We ran r2SCAN molecular dynamics on the recoil ejection of Hf from the surface of a-HfO2 with each replaced O exchanged for 2 Cl, 0.8 per nm², starting from the bare surface (kick along the outward normal to the Hf atom, which has 5 Hf-O and 1 Hf-Cl bonds to the surface and lies 1.50 Å below the highest atom, 1.19 nm² cell at 0 K, one trajectory after a recoil of 18.69 eV, the departing fragment being the kicked atoms with any ligands that hung on them, less any that have broken away) (remark: a learned potential made the glass) and found that its F_restore on the departing fragment, t = 113.92 fs is 1.15 eV/Å, its F_restore on the departing fragment, t = 150.38 fs is -1.27 eV/Å, its F_restore on the departing fragment, t = 183.37 fs is 2.04 eV/Å, its F_restore on the departing fragment, t = 226.39 fs is 3.83 eV/Å and its F_restore on the departing fragment, t = 286.26 fs is 0.02 eV/Å.
When the recoil ejection of ZnF from the surface of initially bare amorphous InGaZnO4, then modified (O replaced by 2 F: 3.4 per nm²) (kick along the outward normal to the group ZnF as a whole with ligands that it shared with its neighbours, which has 2 Zn-O, 2 Zn-F and 1 F-Ga bonds to the surface and whose Zn lies 1.20 Å below the highest atom, 1.16 nm² cell at 0 K, one trajectory after a recoil of 7.585 eV, the departing fragment being the kicked atoms with any ligands that hung on them, less any that have broken away) is calculated with r2SCAN molecular dynamics (remark: may be off, as the trajectory didn't conserve energy well; a learned potential made the glass), the F_restore on the departing fragment, t = 14.04 fs is 4.03 eV/Å, the F_restore on the departing fragment, t = 28.33 fs is 2.61 eV/Å, the F_restore on the departing fragment, t = 44.14 fs is 2.10 eV/Å, the F_restore on the departing fragment, t = 64.76 fs is 1.75 eV/Å, the F_restore on the departing fragment, t = 88.76 fs is 1.11 eV/Å and the F_restore on the departing fragment, t = 115.76 fs is 1.63 eV/Å.
When the recoil ejection of SiCl(OH) from the surface of α-quartz SiO2(0001), geminal silanol density 9.7 nm⁻², OH-to-Cl conversion 0.7 nm⁻² (single trajectory, 21.83 eV kick to the whole SiCl(OH) group along the outward normal (2 Si-O surface bonds, Si 1.60 Å below the topmost atom), 1.44 nm² cell at 0 K, fragment taken as the kicked atoms with the ligands they carried, less any lost on the way) is calculated with r2SCAN molecular dynamics, the F_restore on the departing fragment, t = 91.42 fs is 1.26 eV/Å.
We ran r2SCAN molecular dynamics on the recoil ejection of AlF2 from the surface of rearranged form of amorphous Al2O3 with OH, then modified (added HF: 7.2 per nm²) (kick along the outward normal to the group AlF2 as a whole, which has 1 Al-O and 2 Al-F bonds to the surface and whose Al lies 1.99 Å below the highest atom, 1.11 nm² cell at 0 K, one trajectory after a recoil of 11.28 eV, the departing fragment being the kicked atoms with any ligands that hung on them, less any that have broken away) (remark: may be off, as the trajectory didn't conserve energy well; a learned potential made the glass) and found that its F_restore on the departing fragment, t = 104.8 fs is -1.02 eV/Å, its F_restore on the departing fragment, t = 125.8 fs is 1.13 eV/Å, its F_restore on the departing fragment, t = 149.8 fs is 0.86 eV/Å and its F_restore on the departing fragment, t = 173.54 fs is -1.84 eV/Å.